DFT results

Compound; Space group; Case; Method; Theoretical gap at face [eV]
europium aluminum borate; C2; (100) surface plane, terminated by O over half a layer of O, AlB, half a layer of O and O; r²SCAN; 0.22